ordered Hf0.5Zr0.25Ti0.25N (I4/mmm)
functional: PET-OMat-S (machine-learned potential)
energy of formation: -1.78 eV per atom

La3 N1 Sc1 (Pm-3m)
functional: PBEsol
energy of formation: -0.54 eV per atom

chalcopyrite Ga0.5Al0.5P
functional: PET-OMAD-S (machine-learned potential)
energy of formation: -0.48 eV per atom

Al1 Ga2 P1 Sb2 (I-4m2)
functional: rSCAN
remark: doubtful: it includes the strain energy of another functional's geometry
energy of formation: -0.27 eV per atom

ordered Hf0.75Ti0.25N (Pm-3m)
functional: r²SCAN
energy of formation: -1.88 eV per atom

ordered InP0.5Sb0.5 (R3m)
functional: PBEsol
energy of formation: -0.08 eV per atom

ordered Co2Hf0.5Zr0.5Si2 (Cmmm)
functional: vdW-DF-cx
remark: doubtful: it includes the strain energy of another functional's geometry
energy of formation: -0.81 eV per atom

half-Heusler HfNiSi
functional: vdW-DF-cx
energy of formation: -0.82 eV per atom